When Fe₄As₂O₉ (space group P321) is calculated with r2SCAN+U+rVV10, the volume per atom is 12.3 Å³ per atom.
We ran r2SCAN+rVV10 on BaGe₂NbN₅ (space group P2₁/c) and found that its net spin moment is 0.00 μ_B/atom.